BiLa2O2 (space group I4/mmm, tetragonal), Fe dopant on a Bi site, with 11.1% iron by r²SCAN (remark: doubtful: the cells may differ in a second way, such as a distortion that only some of them made, so their differences needn't come from the stated change) => lattice constant a 4.105 Å, lattice constant c 14.23 Å, mean distance from the doped site to its 20 nearest neighbours 4.027 Å, change in volume per atom 1.209 %